Q: What does r2SCAN+rVV10 give for the reaction O-H* + SiHCl3 → O-SiCl3* + H2 on methylated amorphous SiO2 (a model of SiOCH), with 2.8 Si-CH3 and 1.4 OH per nm² (1.45 nm² cell) (remark: one patch of a glass that a learned potential made; the slab may have a lower form)?
A: The final-state (FS) bond length of the new Si–O bond is 1.60 Å.

Q: What does r2SCAN+rVV10 give for the etch step (*Si)2Si(OH)2 + H2O(g) + NH3(g) → (*Si)Si(OH)3 + *SiH + NH3(g) (H2O breaking the Si-Si back bond, with NH3 as the proton's relay; once the site has reacted with 1 H2O) on Si(100)-(2×1), with one H on each dimer atom (1.18 nm² cell)?
A: The d_Si-O (new bond, product) is 1.64 Å and the d_Si-H (new bond, product) is 1.49 Å.